Simulation summary

hexagonal NaBeSb (P6₃/mmc); DFT-r2SCAN; mass per unit volume: 3.68 g/cm^3 [experimental value: density = 3.71 g/cm³ (Ni2In type, directly measured density)]
tetragonal TlAg₂AlSe₄ (I-4); r2SCAN+rVV10; mass per unit volume: 5.99 g/cm^3; energy relative to the most stable decomposition products: 31 meV per atom; E_coh per atom: 3.36 eV atom⁻¹
trigonal Tl₃BiAs₂ (P3m1); DFT-r2SCAN; mass per unit volume: 9.29 g/cm^3; energy relative to the most stable decomposition products: 46 meV per atom; E_coh per atom: 2.36 eV atom⁻¹; DOS at the Fermi level: 0.45 per eV per atom
tetragonal Ti₅Te₄ (I4/m); r2SCAN+rVV10; mass per unit volume: 6.34 g/cm^3; E_coh per atom: 4.64 eV atom⁻¹; DOS at the Fermi level: 0.495 per eV per atom
cubic Au₃NbSe₄ (P-43m); r2SCAN+rVV10; mass per unit volume: 7.69 g/cm^3; energy relative to the most stable decomposition products: 106 meV per atom; E_coh per atom: 3.95 eV atom⁻¹
tetragonal K₂TlPb (I-42m); r2SCAN+rVV10; mass per unit volume: 5.43 g/cm^3; energy relative to the most stable decomposition products: 202 meV per atom; E_coh per atom: 1.88 eV atom⁻¹; DOS at the Fermi level: 0.57 per eV per atom
tetragonal RbBr₂F (P4/mmm); r2SCAN+rVV10; mass per unit volume: 3.81 g/cm^3; energy relative to the most stable decomposition products: 5 meV per atom; E_coh per atom: 2.65 eV atom⁻¹
tetragonal Ta₃In (P4/mmm); DFT-PBEsol; mass per unit volume: 14.88 g/cm^3; DOS at the Fermi level: 0.51 per eV per atom
tetragonal NaAlTe₂ (I4/mcm); r2SCAN+rVV10; mass per unit volume: 4.42 g/cm^3; energy relative to the most stable decomposition products: -5 meV per atom; E_coh per atom: 3.28 eV atom⁻¹
hexagonal Cs₂NaRhF₆ (P6₃mc); r2SCAN+rVV10; mass per unit volume: 4.98 g/cm^3; energy relative to the most stable decomposition products: 8 meV per atom; E_coh per atom: 4.07 eV atom⁻¹
Cu3CdSeI3 (P-3m1); r2SCAN+D4; mass per unit volume: 5.80 g/cm^3; energy relative to the most stable decomposition products: 104 meV per atom
KBa3SnSb (Pmc21); r2SCAN+rVV10; mass per unit volume: 4.49 g/cm^3; energy relative to the most stable decomposition products: 34 meV per atom; E_coh per atom: 3.18 eV atom⁻¹
orthorhombic CsBC₅ (Amm2); DFT-r2SCAN; mass per unit volume: 3.35 g/cm^3; E_coh per atom: 6.60 eV atom⁻¹; DOS at the Fermi level: 0.006 per eV per atom
orthorhombic Lu₂NiCO₂ (Immm); r2SCAN+rVV10; mass per unit volume: 9.26 g/cm^3; energy relative to the most stable decomposition products: 225 meV per atom; E_coh per atom: 6.72 eV atom⁻¹
hexagonal CaIn₄P₄ (P6₃mc), no spin; DFT-r2SCAN; mass per unit volume: 4.54 g/cm^3; E_coh per atom: 3.38 eV atom⁻¹
trigonal LaMgSiAs (P-3m1); DFT-PBEsol; mass per unit volume: 4.90 g/cm^3; DOS at the Fermi level: 0.24 per eV per atom
monoclinic CaTeBrF (P2₁/m); r2SCAN+rVV10; mass per unit volume: 4.60 g/cm^3; energy relative to the most stable decomposition products: 50 meV per atom; E_coh per atom: 4.22 eV atom⁻¹; DOS at the Fermi level: 0.07 per eV per atom
orthorhombic Ga₂SiO₅ (Pnma); DFT-r2SCAN; mass per unit volume: 4.57 g/cm^3; energy relative to the most stable decomposition products: 18 meV per atom; E_coh per atom: 5.49 eV atom⁻¹
tetragonal MgGa₂Te₄ (I-42m); r2SCAN+rVV10; mass per unit volume: 5.05 g/cm^3; energy relative to the most stable decomposition products: 19 meV per atom; E_coh per atom: 3.11 eV atom⁻¹
cubic NaMgSb (F-43m); DFT-r2SCAN; mass per unit volume: 3.52 g/cm^3; energy relative to the most stable decomposition products: 195 meV per atom; E_coh per atom: 2.24 eV atom⁻¹
orthorhombic BaGeO₃; r2SCAN+rVV10; mass per unit volume: 5.12 g/cm^3; energy relative to the most stable decomposition products: 6 meV per atom; E_coh per atom: 5.50 eV atom⁻¹ [experimental value: BaGeO3 (hexagonal): density = 4.73 g/cm³]
LuNiGa4 (Cmcm); DFT-r2SCAN; mass per unit volume: 8.70 g/cm^3; energy relative to the most stable decomposition products: -2 meV per atom; E_coh per atom: 3.90 eV atom⁻¹; DOS at the Fermi level: 0.27 per eV per atom
cubic Li₃In (Fm-3m); DFT-r2SCAN; mass per unit volume: 3.06 g/cm^3; energy relative to the most stable decomposition products: 10 meV per atom; E_coh per atom: 2.07 eV atom⁻¹; DOS at the Fermi level: 0.37 per eV per atom
TiSnPo (P4/nmm); r2SCAN+rVV10; mass per unit volume: 8.87 g/cm^3; energy relative to the most stable decomposition products: 87 meV per atom; E_coh per atom: 3.94 eV atom⁻¹; DOS at the Fermi level: 0.35 per eV per atom